Computed values

crystal & symmetry & system & method & remark & result & measured \\
\hline
cubic vanadium(III) nitride (110) & F$\bar{4}$3m & 7.7 Å film & DFT-PBE & - & vacuum work function 4.61 eV & VN (Fm-3m): work function 2.75 eV (thermionic emission) \\
trigonal ordered Sr$_{0.75}$Ca$_{0.25}$Mg$_2$ & P3m1 & - & MACE-MPA-0 (machine-learned potential) & - & transverse elastic wave velocity in the polycrystal 2.690 km s⁻¹; Debye temperature derived from elastic moduli 283.7 K & - \\
W2S3Se & P3m1 & Cl substituting for Se, 1 in 4 & PBE+D3(BJ) & - & length of lattice vector a 3.167 angstrom; c-axis lattice parameter 12.28 angstrom; average bond length at the dopant site (3 nearest neighbors) 2.498 angstrom; relative change in volume per atom -1.036 % & - \\
tetragonal HgIn$_2$ (100) & I4/mmm & 3.4 Å film & DFT-PBEsol & - & N(E) within ~0.2 eV of E$_F$ 0.646 states/eV per atom & - \\
GaAl5P6 & C222 & neutral P interstitial, 24-atom cell, from the pure elements & DFT-PBE & - & energy of formation 3.25 eV & - \\
rhombohedral BeGePAs (11$\bar{2}$0) & R3m & 5.7 Å film & DFT-PBE & - & average nearest-neighbor distance 2.231 angstrom; film thickness measured between the outermost atomic centers 4.306 angstrom; minimum nearest-neighbour distance 2.148 angstrom & - \\
TaNb2C3 & Immm & (010) surface, 8.9 Å film & WC & doubtful: it includes the strain energy of another functional's geometry & surface energy γ 1.78 J/m² & - \\
ordered GaSe$_{0.75}$S$_{0.25}$ & - & ultrathin sheet & HSE06@PBE & - & calculated E$_{gap}$ 3.02 eV & - \\
Ti2SiGe & Pmmm & - & DFT-PBEsol & - & length of lattice vector a 3.628 angstrom; b 3.768 angstrom; c-axis lattice parameter 4.345 angstrom & - \\
rhombohedral ordered Ga$_{0.8}$Al$_{0.2}$P (11$\bar{2}$0) & R3m & 7.7 Å film & DFT-r2SCAN & - & CBM depth below vacuum 4.14 eV & - \\
6H-carborundum & - & As at the C position (site 2 of 3), 16.7% As & DFT-PBEsol & - & average bond length at the dopant site (4 nearest neighbors) 2.889 angstrom; relative change in volume per atom 18.04 % & - \\
trigonal SnSSe & P3m1 & neutral missing S atom (site 4 of 4), 36-atom cell, from the pure elements & PBE+D3(BJ) & - & energy of formation 1.50 eV & - \\